{"compound": "Zn₆S₂TeSe₃", "space_group": "P1, #1", "method": "PET-MAD-S 1.6 (machine-learned potential)", "E_f [eV/atom]": -0.86}
{"compound": "WTi2SiC4", "space_group": "Pm", "system": "Ge substituting for C (next to 1 Si, 2 Ti and 1 W), 1 in 16", "method": "r2SCAN", "a [angstrom]": 5.784, "b-axis lattice constant [angstrom]": 3.245, "cell parameter along the c axis [angstrom]": 10.85, "mean distance between the dopant and its 4 nearest neighbours [angstrom]": 2.413, "volume change per atom [%]": 3.132}
{"compound": "SrCaO4", "space_group": "C2/m", "system": "(010) surface, 4.7 Å film", "method": "vdW-DF3-opt1", "conduction band minimum below the vacuum level [eV]": 1.72}
{"compound": "Hf₄ZrS₈Te₂", "space_group": "C2/m, #12", "system": "two-dimensional crystal, 1 layer", "method": "r2SCAN", "remark": "doubtful: it includes the strain energy of another functional's geometry", "E_f [eV/atom]": -1.64}
{"compound": "YAu2Ga2", "space_group": "P4/nmm", "system": "(100) surface, 8.5 Å film", "method": "HISS", "remark": "doubtful: it includes the strain energy of another functional's geometry", "specific surface energy [J/m2]": 1.13}
{"compound": "Y₂IrIn", "space_group": "P4/mmm, #123", "system": "Hg_In center, 1 in 8", "method": "r2SCAN", "energy of substitution [eV]": 0.12}
{"compound": "CaMgAu₂", "space_group": "R-3m, #166", "system": "(11-20) face, 4.7 Å film", "method": "r2SCAN+SOC", "remark": "doubtful: it includes the strain energy of another functional's geometry", "specific surface energy [J/m2]": 0.86}
{"compound": "Cu3AsS4", "space_group": "Pmn21", "system": "Bi substituting for As, 1 in 4", "method": "r2SCAN", "energy of substitution [eV]": 0.44}
{"compound": "K₂PdF₃Br", "space_group": "Amm2, #38", "system": "(010) face, 14.8 Å film", "method": "HSE06", "average nearest-neighbor distance [angstrom]": 2.238, "film thickness measured between the outermost atomic centers [angstrom]": 13.89, "shortest nearest-neighbor distance [angstrom]": 1.955}
{"compound": "Mg3HgZn4Te8", "space_group": "P3m1", "system": "Cu substituting for Zn (site 1 of 4), 1 in 12", "method": "r2SCAN", "energy of substitution [eV]": 1.49}
{"compound": "CuHg₂AlSe₄", "space_group": "Pmn2₁, #31", "method": "PET-OMat-S (machine-learned potential)", "isotropic shear modulus μ (Hill approximation) [GPa]": 18.56, "VRH-averaged elastic modulus E [GPa]": 49.57, "highest Γ-point phonon frequency of the simulation cell [cm^-1]": 337.8, "ν (Hill average)": 0.335, "longitudinal wave velocity of the polycrystalline aggregate [km s⁻¹]": 3.420, "speed of sound (shear waves, polycrystal) [km s⁻¹]": 1.702}
{"compound": "Sc₅Ru₄In", "space_group": "P4/mmm, #123", "system": "(101) face, 6.3 Å film", "method": "HSE06", "theoretical bandgap [eV]": 0.00}
{"compound": "Ta₄ScV₇", "space_group": "Cmm2, #35", "system": "close pair", "method": "PBEsol", "defect pairing energy (negative when pairing is favourable) [eV]": -0.282}
{"compound": "HfTaNb4N6", "space_group": "P-6m2", "method": "PET-OMat-S (machine-learned potential)", "E_f [eV/atom]": -1.19}
{"compound": "MoIr2Co", "space_group": "Cmcm", "system": "neutral Co vacancy, 32-atom cell", "method": "r2SCAN", "average outward displacement of the defect's nearest neighbors [angstrom]": -0.012, "maximum change in position of a host atom [angstrom]": 0.076}
{"compound": "RbNdS₂", "space_group": "R-3m, #166", "method": "HSE06", "net magnetic moment μ [μB/atom]": 0.75}
{"compound": "Li4OBr2", "space_group": "I4/mmm", "system": "(100) surface, 3.9 Å film", "method": "HSE06", "theoretical lowest direct bandgap [eV]": 5.286}
{"compound": "ZrAu₃", "space_group": "Pmmn, #59", "system": "(100) face, 4.8 Å film", "method": "HISS+SOC", "theoretical bandgap [eV]": 0.00}
{"compound": "Sc₂BiSbO₈", "space_group": "Cmmm, #65", "method": "PBEsol", "remark": "without LO-TO splitting", "maximum zone-center phonon frequency (no LO-TO splitting) [cm^-1]": 715}
{"compound": "open-framework Si (Si24)", "space_group": "Cmcm", "system": "Re substituting for Si (site 2 of 3), 1 in 36", "method": "MS-B86bl", "net spin magnetisation per cell [μB]": 0.996, "largest on-site spin moment [μB]": 0.729}
{"compound": "Pd₆TeS₅", "space_group": "R32, #155", "method": "HSE06", "theoretical bandgap [eV]": 0.00}
{"compound": "HfS₂ (hafnium disulfide)", "space_group": "R-3m, #166", "system": "two-dimensional crystal, 3 layers", "method": "HSE06+D3", "ionization potential [eV]": 6.98}
{"compound": "TaBi6O12", "space_group": "R-3", "system": "neutral Bi interstitial, 38-atom cell, from the pure elements", "method": "HSE06", "remark": "doubtful: it includes the strain energy of another functional's geometry", "defect formation enthalpy ΔH_f [eV]": 0.84}
{"compound": "YPt2Al", "space_group": "R-3m", "system": "(11-20) surface, 6.5 Å film", "method": "optB88-vdW", "work function φ [eV]": 3.94}
{"compound": "L12 TiPt₃", "space_group": "Pm-3m, #221", "system": "Sc_Pt center, 8.33% Sc", "method": "HSE06", "remark": "doubtful", "DOS near E_F (about ±0.4 eV) [states/eV per atom]": 0.547}
{"compound": "CrAsSe", "space_group": "Pca2₁, #29", "system": "neutral Asᵢ center, 24-atom cell, from the pure elements", "method": "SevenNet-l3i5 (machine-learned potential)", "defect formation enthalpy ΔH_f [eV]": 1.41}
{"compound": "AgGeAsO₅", "space_group": "C2/c, #15", "system": "neutral V_As center, 32-atom cell, from the pure elements", "method": "r2SCAN+rVV10", "remark": "doubtful", "defect formation enthalpy ΔH_f [eV]": 7.96}
{"compound": "Ca₂VIr₃", "space_group": "P6₃/mmc, #194", "method": "PET-OMAD-S (machine-learned potential)", "volume per atom [Å^3/atom]": 17.2}
{"compound": "Zr₂TiIr₂In₃", "space_group": "Amm2, #38", "system": "Ta_Zr center, 1 in 6", "method": "HSE06", "DOS near E_F (about ±0.4 eV) [states/eV per atom]": 0.326}
{"compound": "HfGeTe", "space_group": "P4/nmm, #129", "system": "(100) face, 5.8 Å film", "method": "HSE06", "work function φ [eV]": 4.39}
{"compound": "In4GeS3", "space_group": "Pmmn", "method": "LDA", "DOS near E_F (about ±0.4 eV) [states/eV per atom]": 0.248}
{"compound": "In2Sb4O8BrCl", "space_group": "I4/mmm", "method": "SevenNet-l3i5 (machine-learned potential)", "remark": "doubtful: the cell and its end members may not have kept one structure", "ΔE_mix vs. P4/mmm InSb₂O₄Br and P4/mmm InSb₂O₄Cl [meV atom⁻¹]": 1.118}